When a Zr atom (bonded to 5 O at 2.05 to 2.18 Å and 1 N at 2.72 Å; 2.4 Å from the defect's centre; 2.7 Å into the amorphous ZrO2 from the electrode's outer plane) at an O vacancy (1.9 Å into the amorphous ZrO2 from the electrode's outer plane) in a stack of amorphous ZrO2 between TiN(001) electrodes with 5.2 more O per nm² is calculated with r²SCAN (remark: one small model of the interface; a lower structure may be missing), the ground-state QTAIM charge of Zr is 2.61 e and the number of extra electrons on the core-ionised atom in bands within approximately 1 eV of the Fermi level is 0.67.
We ran r2SCAN on r2SCAN+rVV10 geometries on a Zr atom (in C6H16N2Zr; bonded to 2 N, and to 3 O of the surface) of the adsorbed product of the step O-H* + O-Zr(NEtMe)3* → (O)2Zr(NEtMe)2* + HNEtMe (earlier: Zr(NEtMe)4 binds at O-H and loses NEtMe as HNEtMe) on hydroxylated hexagonal La2O3(0001), with 10.0 OH per nm² (coverage 0.83 per nm²) (remark: one of several forms of this termination; the surface is metastable, as it has a lower form; the product may have lower forms) and found that its ground-state QTAIM charge of Zr is 2.46 e.
When a single interstitial Zr atom in a-TiSi (inserted into the largest voids, then relaxed, average over sites) is calculated with r²SCAN (remark: a learned potential made the glass), the Q_B(Zr), relaxed site is 1.14 e, the volume assigned to zirconium at rest by Bader partitioning of the charge density is 15.5 Å³, the local magnetic moment of Zr in the relaxed position is 0 Bohr magnetons and the minimum interatomic distance to Zr at its resting site is 2.64 Å.
When a Zr atom (bonded to 7 O at 2.06 to 2.28 Å; bonded to the added O; 2.7 Å into the orthorhombic Hf0.5Zr0.5O2 from the electrode's outer plane that the polarization points towards) at interstitial O (1.9 Å into the orthorhombic Hf0.5Zr0.5O2 from the electrode's outer plane that the polarization points towards) in a stack of orthorhombic Hf0.5Zr0.5O2 between W(001) electrodes with 6.0 more O per nm² is calculated with r²SCAN (remark: one small model of the interface; the stack has a lower, rebuilt form; includes a wider rearrangement of the stack), the ground-state QTAIM charge of Zr is 2.67 e and the number of extra electrons on the core-ionised atom in bands within approximately 1 eV of the Fermi level is 0.68.
When a single interstitial Zr atom in a-Cu50Zr50 (inserted into the largest voids, then relaxed, average over sites) is calculated with r²SCAN (remark: a learned potential made the glass), the Bader charge of Zr at the saddle point of the lowest-barrier hop is 0.51 e, the Bader volume of Zr at the transition state of the easiest hop is 19.5 Å³, the magnetic moment of Zr at the easiest hop's saddle is 0 Bohr magnetons and the shortest interatomic distance to Zr at the saddle point of the minimum-barrier jump is 2.61 Å.
When Zr substituting for Ga neighboring a native O interstitial in β-gallium oxide in C2/m, monoclinic (charge +1, on the Ga site with 6 O at 1.94 to 2.07 Å and the O site with 3 Ga at 1.84 to 1.94 Å, atom: Zr with 7 O at 2.04 to 2.21 Å, part of the defect) is calculated with r²SCAN, the Zr Bader charge q (ground state) is 2.66 e.
When a surface Zr atom (bonded to 6 O, and to O of the adsorbate; 1.2 Å below the adsorbate-free surface's top heavy atom) beside adsorbed atomic O on (-111)-oriented monoclinic ZrO2 after surface hydroxylation (4.5 × 10¹⁴ OH/cm² in bridging sites) (areal coverage of 0.75 per square nanometer) is calculated with r2SCAN on r2SCAN+rVV10 geometries (remark: a bond of the surface opens), the ground-state QTAIM charge of Zr is 2.68 e and the Q_Bader of Zr (final state, incl. core-hole charge) is 2.72 e.
When a Zr atom (in C8H25N4Zr; bonded to 4 N, and to O of the surface) of reacted Zr(NMe2)4 (turned into C8H25N4Zr (with H from the slab, on O)) on Si0.5Ge0.5(100) surface with OH bound to the Si atom and H to the Ge atom of each dimer, on alternating sides of the row (areal coverage of 0.82 per square nanometer) is calculated with r2SCAN on r2SCAN+rVV10 geometries (remark: one random arrangement of the alloy; other products may be lower; less sure, as electrons probably drifted into a level that the hole pulls down), the Q_Bader of Zr (final state, incl. core-hole charge) is 2.37 e and the change in adsorbate Bader electron population from the ground state to the core-hole state (overestimates electron transfer) is 0.26.
When a Zr atom (bonded to 4 N, and to 2 F of the surface) of intact adsorbed Zr(NMe2)4 on fluorinated monoclinic HfO2(-111), with 18.3 F per nm² (coverage 0.76 per nm²) is calculated with r2SCAN on r2SCAN+rVV10 geometries (remark: the surface is metastable, as it has a lower form; a bond of the surface opens), the ground-state QTAIM charge of Zr is 2.39 e, the Q_Bader of Zr (final state, incl. core-hole charge) is 2.29 e and the change in adsorbate Bader electron population from the ground state to the core-hole state (overestimates electron transfer) is 0.19.
We ran r²SCAN on C substituting for O neighboring La substituting for Zr in HZO in Pc, monoclinic (polar orthorhombic phase, Hf and Zr in alternate (001) planes, charge -1, on the O site with 2 Hf at 2.13 to 2.25 Å and 2 Zr at 2.13 to 2.26 Å, atom: Zr with 6 O at 2.04 to 2.30 Å and 1 C at 2.13 Å, 2.1 Å from the defect) and found that its Zr Bader charge q (ground state) is 2.49 e and its Bader charge difference Δq of Zr (defective minus pristine crystal) is -0.18 e.
When a Zr atom (in Cl3Zr; bonded to 3 Cl, and to N of the surface) of the adsorbed product of the step ZrCl4 → ZrCl3* + Cl* on bare TiN(100) (coverage 0.86 per nm²) is calculated with r2SCAN on r2SCAN+rVV10 geometries (remark: the product may have lower forms), the ground-state QTAIM charge of Zr is 1.93 e, the Q_Bader of Zr (final state, incl. core-hole charge) is 1.56 e and the change in adsorbate Bader electron population from the ground state to the core-hole state (overestimates electron transfer) is 1.26.
When Zr substituting for vanadium in vanadium nitride in P-6m2, hexagonal is calculated with r²SCAN, the q_Bader(Zr) is 1.91 e, the Zr site moment, m(Zr) is 0 Bohr magnetons, the trace of the relaxation volume tensor is 8.3 Å³, the nearest Zr–N separation is 2.15 Å and the nearest Zr–V separation is 2.68 Å.